Formula	Symmetry	Case	Theory	Remark	Result
Mn2Cr3AlSe8	R-3m	neutral Mn vacancy, 28-atom cell	r²SCAN	-	net spin magnetisation per cell 31 μB; maximum atom-resolved spin moment 4.311 μB
Pd6NiCu	C2/m, #12	V_Pd^{×} (next to 3 Cu, 1 Ni and 8 Pd), 32-atom host supercell	HSE	doubtful	net spin magnetisation per cell 11.47 μB
Rb2PtH4	P4_2/mnm, #136	V_Rb^{×}, 56-atom host supercell	EV93	-	net spin magnetisation per cell 1.001 μB; maximum atom-resolved spin moment 0.155 μB
KAlS2	C2, #5	Sn_Al (site 2 of 2), 1-in-8 replacement	r²SCAN	-	net spin magnetisation per cell 1 μB; maximum atom-resolved spin moment 0.183 μB